First-principles data

With ωB97M-V without VV10//ωB97X-D3(BJ), we obtain for gaseous Zn(OiPr)2 (name: diisopropoxozinc) (remark: not checked against measurements) an α<sub>iso</sub> (static, electronic) of 15.9 Å³.
Calculations on gaseous Ti(NH2)2 (name: diamidotitanium) with ωB97M-V without VV10//ωB97X-D3(BJ) (remark: not checked against measurements) yield an α<sub>iso</sub> (static, electronic) of 12.3 Å³.
Calculations on gaseous FeOF (name: fluorooxoiron) with ωB97M-V without VV10//ωB97X-D3(BJ) (remark: not checked against measurements; a ground state's spin is unsure) yield an α<sub>iso</sub> (static, electronic) of 4.74 Å³.
With ωB97M-V without VV10//ωB97X-D3(BJ), we obtain for gaseous AlH2(AsH3) (name: (arsine)dihydridoaluminium) (remark: not checked against measurements) an α<sub>iso</sub> (static, electronic) of 12.7 Å³.
With ωB97M-V without VV10//ωB97X-D3(BJ), we obtain for gaseous MoH6 (name: molybdenum hexahydride) (remark: not checked against measurements) an α<sub>iso</sub> (static, electronic) of 7.31 Å³.